DFT results

We ran r²SCAN+rVV10 on an unsupported ultrathin film of rutile-phase TiO2 (P42/mnm) consisting of 6 cation planes parallel to (100) (2×2 periodicity, peroxide formed by adding 2 O to each face per 54 Å² cell) (remark: not checked against measurements) and found that its surface energy σ (mean of both faces, relative to the crystal and free O2 at 0 K) is 1.36 J m-2, its surface peroxide formation energy E_f per extra O atom (bare slab reference, O2 reservoir, negative if favorable) is 0.328 eV, its magnitude of the vacuum potential step across the slab is 0.02 eV and its ionisation potential shift relative to the clean slab (measured from the bulk valence band maximum, averaged over the two faces) is 0.06 eV.

We ran PBEsol on r²SCAN+rVV10 geometries on an unsupported (011) nanosheet comprising 8 cationic layers of antipolar Pbca-ZrO2 (indexed with a = 10.1 Å, b = 5.3 Å, c = 5.1 Å, coverage of 3 H2O per 74 Å² on each surface) (remark: the same calculation in r2SCAN+rVV10 missed its lab check) and found that its surface energy σ (mean of both faces, relative to the crystal and free H2O at 0 K) is 0.48 J m-2 and its adsorption energy per H2O relative to the bare film (negative if favorable) is -1.749 eV.

When a free-standing (111) slab of polar orthorhombic (Pca21) HfO2 with 2 cation layers (polarized along c, with F⁻ adsorbates on the positive surface and fluorine substituted for oxygen on the negative, each at a coverage of 1 per 45 Å²) is calculated with r²SCAN on r²SCAN+rVV10 geometries (remark: not checked against measurements), the surface energy σ (mean of both faces, relative to the crystal and free HF and H2O at 0 K) is 0.85 J m-2, the E_rel w.r.t. bulk monoclinic P21/c, HF(g) and H2O(g) at 0 K is 660.9 meV per cation, the energy of the uncleaved crystal above the bulk monoclinic phase (space group P21/c) is 61.7 meV per cation, the total-energy change from the pristine slab per charge pair introduced at the surfaces, with HF as reactant and H2O as product (negative = exothermic) is -2.847 eV and the vacuum level step across the film (positive-polarization side minus negative-polarization side) is 0.63 eV.

When an unsupported (111) nanosheet comprising 5 cationic layers of orthorhombic Pbcn-Hf0.5Zr0.5O2 (clean film at a biaxial strain of +1.5%, Hf planes alternating with Zr planes, indexed to a 4.9 × 5.7 × 5.2 Å bulk cell) is calculated with PBEsol on r²SCAN+rVV10 geometries (remark: not checked against measurements), the surface energy σ (mean of both faces, relative to the equally strained crystal) is 1.29 J m-2, the energy relative to the unstrained bulk monoclinic (P21/c) phase is 564.4 meV per cation, the E_rel of the parent bulk at equal strain (ref. unstrained bulk m-phase, P21/c) is 161.8 meV per cation and the magnitude of the vacuum potential step across the slab is 0.10 eV.

When the (111) surface of TiSi (Pnma) (outer planes as cut: Ti/Si/Ti/Ti at depths of 0.0/0.1/0.4/0.7 Å, axes: 6.5 × 3.6 × 5.0 Å) is calculated with optB88-vdW//rev-vdW-DF2 (remark: not checked against measurements), the surface energy σ (at mid-range chemical potentials) is 2.37 J m-2.

We ran optB88-vdW//rev-vdW-DF2 on a (211) slab of PtAl2 (platinum dialuminide) (Fm-3m) (remark: not checked against measurements; the surface reconstructs far from this termination) and found that its surface energy σ is 1.49 J m-2.

When an unsupported GaN(100) film (NaCl structure, Fm-3m, 5 cation layers) (uncovered surfaces) is calculated with one-shot HSE06 on r²SCAN+rVV10 orbitals and geometries (remark: not checked against measurements), the surface energy σ (mean of both faces) is 1.02 J m-2, the excess energy over wurtzite bulk (P63mc) is 1199.2 meV per cation and the energy of the crystal that it was cut from relative to the bulk wurtzite (P63mc) phase is 971.7 meV per cation.

When an unsupported ultrathin film of rutile-phase SnO2 (P42/mnm) consisting of 4 cation planes parallel to (110) ((2×1) surface cell of 43 Å², 2 HCl adsorbed per side) is calculated with r²SCAN on r²SCAN+rVV10 geometries (remark: not checked against measurements), the surface energy σ (mean of both faces, relative to the crystal and free HCl at 0 K) is -0.22 J m-2, the E_rel (refs. bulk P42/mnm rutile and free HCl, 0 K) is -74.3 meV per cation and the adsorption energy per HCl relative to the bare film (negative if favorable) is -2.046 eV.